Calculated properties

Calculations on Li4Ba4BiSb3 in I4mm with TPSSh (remark: doubtful: it includes the strain energy of another functional's geometry) yield a ΔE_mix vs. P4/nmm LiBaBi and P4/nmm LiBaSb of -0.441 meV/atom.
Calculations on Ta2Fe3Ga in P6_3/mmc with SevenNet-l3i5 (machine-learned potential) yield a Hill shear modulus of 48.61 GPa, a VRH Young's modulus of 133.8 GPa, an elastic modulus C11 of 277.9 GPa, an elastic modulus C12 of 146.2 GPa, an elastic modulus C13 of 123.4 GPa and an elastic modulus C33 of 274.4 GPa.
With SOGGA, we obtain for SrIrIn2Ga2 in Pmma a density of states within about 0.4 eV of the Fermi energy of 0.295 states/eV per atom.
With HSE12s, we obtain for a (10-11) film of CoNi2Al2 (about 9 Å thick (on the ordered crystal's own axes), with In for the outermost Al) a density of states within about 0.2 eV of the Fermi energy of 0.297 states/eV per atom.
Calculations on the point defect Y_La^0 (site 1 of 2) in La2Y2Sc2O9 in Cm (30-atom simulation cell, with respect to the elemental phases) with vdW-DF-C09 (remark: doubtful: it includes the strain energy of another functional's geometry) yield a formation energy of -0.4 eV.
Calculations on the (110) ScV2 surface in I4/mmm (thickness t = 9.0 Å) with DFT (PBEsol) yield a WF of 4.0 eV.
Calculations on the (100) YGa4 surface in Imma (thickness t = 8.8 Å) with PET-OMat-S (machine-learned potential) yield a γ_surf of 0.7 J m⁻².
With DFT (PBEsol), we obtain for the (110) NbNi2Sn surface in Fm-3m (thickness t = 13.0 Å) a γ_surf of 1.5 J m⁻².
Calculations on Pb substituting for Ge in Zr4Ru7Ge6 in Im-3m (1 in 12) with DFT (PBEsol) yield a density of states within about 0.4 eV of the Fermi energy of 0.575 states/eV per atom.
With DFT (r2SCAN), we obtain for In3Ga4AlN8 in P3m1 a lattice constant a of 3.306 Å and a unit-cell edge length c of 21.69 Å.
With vdW-DF2, we obtain for the (110) Co2CuAl2 surface in I4/mmm (thickness t = 6.0 Å) a WF of 4.5 eV.
Calculations on the point defect Cr_Mn in a sheet of CaMnCl4 (on 1 of 6 sublattice sites) with DFT (r2SCAN) yield a CBM depth below vacuum of 4.4 eV.
Calculations on In substituting for Mn in theta-MnN in I4/mmm (1 in 16) with hybrid DFT (HSE06) yield an energy of substitution of 2.0 eV.
With DFT (LDA), we obtain for Ag3HfF7 in Cm (remark: doubtful: it includes the strain energy of another functional's geometry) a ΔHf of -2.3 eV per atom.
Calculations on Co6Ge2Si in P-62m with optB88-vdW yield a net magnetization of 0.6 μB/atom.
Calculations on a (10-10) film of Ti3Ni3GeSi2 (about 10 Å thick (on the ordered crystal's own axes), with Sn for the outermost Si) with DFT (r2SCAN) yield a WF of 4.0 eV.